{"formula": "TaVN3", "sg": "Cmcm, #63", "xc": "r²SCAN", "enthalpy of formation [eV/atom]": -1.08}
{"formula": "Mn3Rh", "sg": "Pmma, #51", "xc": "r²SCAN", "enthalpy of formation [eV/atom]": -0.29}